DFT results

RbLiCdS2 [C2/m] was studied in GGA-PBEsol, where its calculated bandgap energy equals 1.90 eV.
Within SOGGA, Cd_Mg in Mg2Rh2Al [P4/mbm] (1 of 12 replaced) is found to have an electronic DOS in a window of about ±0.4 eV centered on the Fermi energy of 0.272 states/eV per atom.